DFT results

According to PET-MAD-S 1.6 (machine-learned potential), orthorhombic BaCd3Te4 in Cmmm, #65 has an energy of formation of -0.79 eV/atom.
According to BLYP, tetragonal CaGePd2Si in I4mm, #107 has an energy of formation of -0.69 eV/atom.
According to WC, Mg3ZnSe4 in R-3m has an energy of formation of -1.11 eV/atom.
According to DFT (PBEsol), trigonal AlGa2NP2 in P3m1, #156 has an energy of formation of -0.37 eV/atom.
According to vdW-DF-cx, rhombohedral CuPdSr2 in R3m, #160 has an energy of formation of -0.31 eV/atom.
At the PET-OMat-S+D3(BJ) (machine-learned potential) level, Cu2ZnSiSSe3 in Cm shows an energy of formation of -0.41 eV/atom.
According to r2SCAN meta-GGA, AgTl2GaF6 in P-3m1 has an energy of formation of -2.18 eV/atom.
At the r²SCAN+D3(BJ)-ATM level, trigonal Cl6KMgSb in P312, #149 shows an energy of formation of -1.72 eV/atom.
At the HSE06 hybrid DFT level, monoclinic Ga2Ge2O7 in C2/m, #12 shows an energy of formation of -1.75 eV/atom.
At the r2SCAN meta-GGA level, tetragonal Hg3SeSnTe3 in P4/mmm, #123 shows an energy of formation of -0.11 eV/atom.
According to HSE06 hybrid DFT, rhombohedral Br6Ge2KTl in R3, #146 has an energy of formation of -0.98 eV/atom.
At the r2SCAN meta-GGA level, orthorhombic Br3ClCuRb2 in Amm2, #38 (remark: not the ground state) shows an energy of formation of -1.48 eV/atom.
At the PET-OMat-S (machine-learned potential) level, Cd2Zn2S3Se in Pmm2 shows an energy of formation of -0.70 eV/atom.
At the PET-OMat-S (machine-learned potential) level, rhombohedral Al6As5GaP2 in R3m, #160 shows an energy of formation of -0.49 eV/atom.
According to r2SCAN meta-GGA, BeZn3Se4 in P3m1 has an energy of formation of -0.83 eV/atom.
At the SevenNet-l3i5 (machine-learned potential) level, Heusler HfPd2Sn shows an energy of formation of -0.72 eV/atom.
At the DFT (PBEsol) level, K2LiAs in R3m shows an energy of formation of -0.39 eV/atom.
According to DFT-LDA, tetragonal ordered Mg0.25Cd0.75S in I-42m, #121 (remark: doubtful: it includes the strain energy of another functional's geometry) has an energy of formation of -0.87 eV/atom.
At the r2SCAN meta-GGA level, trigonal CdMg3Se6Zn2 in P3m1, #156 shows an energy of formation of -1.13 eV/atom.
At the r²SCAN+SOC level, tetragonal InPd7 in I4/mmm, #139 shows an energy of formation of -0.26 eV/atom.
According to r2SCAN meta-GGA, rhombohedral ordered Al0.5In0.5S in R-3m, #166 has an energy of formation of -0.88 eV/atom.
According to DFT-LDA, tetragonal AuCu2SbSe4 in I-42m, #121 (remark: doubtful: it includes the strain energy of another functional's geometry) has an energy of formation of -0.05 eV/atom.
According to DFT (PBEsol), tetragonal BaNa2P2 in I4/mmm, #139 has an energy of formation of -0.62 eV/atom.
At the DFT (PBEsol) level, Hg4SeS2Te in Pm shows an energy of formation of -0.16 eV/atom.
At the MACE-MPA-0 (machine-learned potential) level, InPbTe in R-3m (remark: doubtful: it includes the strain energy of another functional's geometry) shows an energy of formation of -0.10 eV/atom.
According to HSE06 hybrid DFT, tetragonal AgHfZr in I4mm, #107 (remark: doubtful: it includes the strain energy of another functional's geometry) has an energy of formation of -0.11 eV/atom.
As measured, TaAl3 (I4/mmm) has a formation enthalpy of -95.3 kJ/mol, or -0.247 eV/atom (298 K, Knudsen effusion mass spectrometry). At the DFT (PBEsol) level, hexagonal tantalum trialuminide (TaAl3) in P6_3/mmc, #194 shows an energy of formation of -0.15 eV/atom.
At the OFR2 level, tetragonal AgCoCuTi in P4mm, #99 shows an energy of formation of -0.02 eV/atom.
According to vdW-DF-cx, Al6N2P2SbAs in P1 (remark: doubtful: it includes the strain energy of another functional's geometry) has an energy of formation of -0.59 eV/atom.
As measured, GaN (P63mc) has a formation enthalpy of -37.7 kcal/mol (standard heat of formation extracted from N2 equilibrium pressure curve, equilibrium N2 pressure). At the RPA@r²SCAN level, wurtzite GaN in P63mc shows an energy of formation of -0.64 eV/atom.
At the HSE06 hybrid DFT level, tetragonal BaN2Sn in I-42d, #122 (remark: doubtful) shows an energy of formation of -0.27 eV/atom.
At the PET-MAD-S 1.6+D3(BJ) (machine-learned potential) level, monoclinic AsBa4ISe2 in P2/m, #10 shows an energy of formation of -2.11 eV/atom.